Rb2VS3 (space group C2/m, No. 12) by r2SCAN+rVV10 => average net Bader charge per Rb atom 0.83 e, average net Bader charge per V atom 1.50 e, average net Bader charge per S atom -1.05 e
Ba8Al10O5(BO3)12 (space group P-1, No. 2) by r²SCAN => volume 13.1 Å³/atom
C8H5LiO4 (space group P21/c, No. 14) by r2SCAN+rVV10 shifted to the HSE06 gap => RI at 589 nm (40° from the c axis) 1.51, index of refraction at 39° to the a-axis for a wavelength of 589 nm 2.00, refractive index for 589 nm light polarised parallel to the b-axis 2.01
Ca2NiTe4O10Cl2 (space group P-1, No. 2) by r2SCAN+U => CBM effective mass 1.80 m0